4H-SiC (P63mc), O on C's site next to P on Si's site, 4H polytype, charge +2, spin 1/2, on the hexagonal site of C and the quasi-cubic site of Si, about Cs symmetry, nucleus: C with 4 Si at 1.88 to 1.89 Å, 4.58 Å from the atom with the most spin by PBEsol on HSE06 geometries → isotropic ¹³C hyperfine coupling a 12.0 MHz, axial ¹³C hyperfine coupling b (A∥ = a + 2b) 2.26 MHz, net spin on the atom (in its Voronoi cell) 0.022 electrons
C (Fd-3m, no. 227), substitutional Cu (Cu_{C}), charge 0, spin 3/2, about Td symmetry, nucleus: C with 4 C at 1.54 to 1.55 Å, 2.96 Å from the atom with the most spin, mean of 12 alike by HSE06 hybrid DFT → isotropic ¹³C hyperfine coupling a 2.30 MHz, axial ¹³C hyperfine coupling b (A∥ = a + 2b) -0.39 MHz, net spin on the atom (in its Voronoi cell) 0.011 electrons, net s spin on the atom (in its PAW sphere) 0.001 electrons, net p spin on the atom (in its PAW sphere) 0.008 electrons